DFT results

Cs2ScCl5 in P4/mmm; rSCAN (remark: doubtful: it includes the strain energy of another functional's geometry); ΔE_f -2.4 eV/atom
NbMoSe₅ in P2₁/m, no. 11; rev-vdW-DF2; ΔE_f -0.6 eV/atom